Computed values

Within r²SCAN+rVV10, the etch step (*Ge)2(*GeCl)GeCl + H2O(g) → (*Ge)2GeCl(OH) + *GeHCl (H2O breaking the Ge-Ge dimer bond) on Ge(100)-(2×1), with one Cl on each dimer atom (1.28 nm² cell) is found to have a d(Ge–O) of the new bond in the product of 1.79 angstrom and a d(Ge–H) of the new bond in the product of 1.52 angstrom.